(01-12) face of α-AlF3 after addition of one AlF3 formula unit, reaction Al* + 3 F* + pyridine(g) → AlF3(py)(g) (py = pyridine) at the added Al atom (originally bonded to 5 F), 1.92 nm² cell by HSE06-D3(BJ)//r2SCAN+rVV10 (remark: not checked against measurements) -> overall reaction energy per atom removed 1.25 eV